FeCo$_{2}$Mn (No. 123) by r²SCAN => magnetic moment 2.40 μB/atom
Ni (Fm-3m) by PBEsol => magnetic moment 0.63 μB/atom; vs lab value: saturation moment per atom = 0.61 μB (fcc, 0 K)
CrFeTe$_{2}$ (No. 51), m/n superlattice, m = 1, n = 1 by PBE (remark: not the ground state) => magnetic moment 1.26 μB/atom
MnPdNi$_{2}$ (No. 119) by PBEsol (remark: not the ground state) => magnetic moment 1.19 μB/atom
Fe$_{2}$MnCoPd$_{2}$Ni$_{2}$ (No. 47), m/n superlattice, m = 1, n = 1 by LDA => magnetic moment 1.45 μB/atom
VNbO$_{4}$ (No. 119) by r²SCAN => magnetic moment 0.33 μB/atom
Fe$_{6}$NiPt (No. 123), m/n superlattice, m = 1, n = 1 by PBEsol => magnetic moment 2.12 μB/atom
rhodochrosite (manganese carbonate) (No. 167) by PBEsol (remark: not the ground state) => magnetic moment 1.00 μB/atom
iron(II) bromide, two-dimensional (2D) nanosheet by LDA => magnetic moment 1.33 μB/atom
Mn2Fe2CoNi (P4mm), 1 + 1 superlattice by r²SCAN => magnetic moment 2.40 μB/atom
Ni2In-type FeNiGe by PBE => magnetic moment 0.79 μB/atom
rutile vanadium dioxide (No. 136) by LDA => magnetic moment 0.32 μB/atom